Calculated properties

crystal, symmetry, system, theory, remark, result
ferroelectric Pca2_1 Hf0.5Zr0.5O2(001) film sandwiched between W(110) electrodes under short-circuit conditions, -, "bcc W strained to fit an ordered-alloy film of 8 cation layers, sharp interfaces, single domain, P defined relative to cubic fluorite, top-electrode interface with 100% Al substitution in the outermost cation layer and 1/2 O removed per substituent, poled toward the top electrode", TASK on r²SCAN+rVV10 geometries, not checked against measurements, change in electron barrier height at the top interface relative to the stoichiometric interface -0.53 eV
"In-Ga-Zn oxide (amorphous, 4:2:3 metal atomic ratio)", -, "O atom (bonded to 2 In and 2 Zn; 3.72 Å from the defect) at interstitial H (charge -1; as a hydroxyl; nearest metals In at 2.4 Å, In at 2.5 Å, Ga at 2.9 Å, Ga at 2.9 Å and In at 3.1 Å)", r2SCAN, "not checked against measurements; a learned potential made the glass; it may ionize in a larger cell; metals trap two of the electrons, and in HSE06 such forms are almost never as stable as charge +1; includes a lasting rearrangement of the glass; without the cell's charged background, about 0.2 eV higher per unit of positive charge; with the core hole its sign may differ", "initial-state contribution to the O 1s binding energy shift from the average over O atoms in the defect-free film -0.33 eV; O 1s BE shift (initial state only, same atom, defective minus pristine) -0.06 eV"
"In-Ga-Zn oxide (amorphous, 1:3:6 metal atomic ratio)", -, "interstitial H (charge 0; as H on metal; nearest metals Zn at 1.8 Å, Zn at 1.8 Å, Ga at 2.9 Å, Ga at 2.9 Å and Zn at 3.2 Å)", r2SCAN, not checked against measurements; a learned potential made the glass; the structure isn't a minimum in HSE06; this form is never the stable one in HSE06, "second-moment width √M2 of the full In, Ga and H ESR hyperfine envelope 14.6 mT; overall ESR hyperfine broadening from In, Ga and H nuclei (standard deviation σ, single dominant nucleus excluded) 1.8 mT; PR_spin (fraction of cell, ≈150 atoms) 0.040"
gas-phase reaction Si(OMe)3(OEt) → Si(OMe)2(OEt) + OMe, -, -, a collision-limit estimate on ωB97M-V//PBE0-D3(BJ), not checked against measurements, upper-limit estimate of log10(k∞ / s⁻¹) at T = 200 °C -37.9; upper-limit estimate of log10(k∞ / s⁻¹) at T = 300 °C -27.8; upper-limit estimate of log10(k∞ / s⁻¹) at T = 400 °C -20.8
activated complex through which TiBr4 and SiCl4 exchange ligands in the gas phase to form TiBr3Cl and SiBrCl3, -, singlet reaction channel, ωB97X-D3(BJ), -, bond-breaking Ti···Br distance 2.53 Å; Mayer bond order of the breaking Ti–Br bond 0.71; bond-breaking Si···Cl distance 2.28 Å; Mayer bond order of the breaking Si–Cl bond 0.72; incipient Ti–Cl bond distance 2.44 Å; MBO(Ti···Cl) for the bond being formed 0.63
the gas-phase ion-pair formation e⁻ + Rh(Me-amd)2 → Rh(Me-amd)⁺ + Me-amd⁻ + e⁻, -, "Me-amd: N,N'-dimethylacetamidinato", r²SCAN-D4//ωB97X-D3(BJ), not checked against measurements, reaction threshold energy from thermochemistry at 0 K 8.59 eV
antiperovskite Y3TlC, "Pm-3m, cubic", r2SCAN-optimized geometry, LAK + Boltzmann transport with a constant relaxation time, "the same calculation in r2SCAN missed its lab check on Hall coefficients for a constant mean free path; its Fermi surface is small, so slight doping could change this greatly", "ordinary Hall effect (OHE) coefficient at 295 K (weak field, negative for electrons) -229 ×10⁻¹⁰ m³/C"
clean Cu(111) surface, -, "inhibitor layer of methanesulfonic acid (bound by MeSO3H → CH3SO3* + ½ H2), A = 1.48 nm² per cell", rev-vdW-DF2//r²SCAN+rVV10, r2SCAN+rVV10 missed its lab check on layers' densities and losses, "ΔE_rxn per added molecule, 4 → 4.7 nm⁻² -0.70 eV; ΔE_rxn per added molecule, 4.7 → 5.4 nm⁻² -0.20 eV; ΔE_rxn per added molecule, 5.4 → 6.1 nm⁻² 1.06 eV"
the gas-phase ion-pair formation e⁻ + Ga(MeCp)Me → Ga(MeCp)⁺ + CH3⁻ + e⁻, -, -, r²SCAN-D4//ωB97X-D3(BJ), not checked against measurements, reaction threshold energy from thermochemistry at 0 K 8.29 eV
the reaction CH2CHCH2* → CH2CH* + CH2* on Si-terminated PtSi(011) (axes b < a < c), -, -, harmonic transition-state theory on optB88-vdW//rev-vdW-DF2, the same calculation in rev-vdW-DF2 missed its lab check on barriers, "log10(kf/s⁻¹) at 200 °C -5.8; log10(kf/s⁻¹) at 300 °C -2.3; log10(kf/s⁻¹) at 400 °C 0.2; log10(k_rev/s⁻¹) at 300 °C, per site at unit coverages 2.3"
NO(a) → N(a) + O(a) dissociation step on the Al-terminated Al3Ta(110) facet, -, -, rev-vdW-DF2, -, "N–O distance in the transition state, breaking bond 1.56 Å; absolute value of the transition-state imaginary frequency, frozen slab 354 cm⁻¹; net adsorbate charge at the transition state from Bader analysis -2.29 e; ZPVE correction to the forward barrier height -0.04 eV"
gas-phase reaction GeH2Et2 → GeHEt2 + H, -, -, ωB97M-V//PBE0-D3(BJ), -, ΔH_diss(298 K) of the bond 353.6 kJ mol⁻¹; Gibbs free energy of reaction at 298 K and 1 bar 316 kJ mol⁻¹; Gibbs free energy of reaction at 500 K and 1 bar 291 kJ mol⁻¹; Gibbs free energy of reaction at 700 K and 1 bar 264 kJ mol⁻¹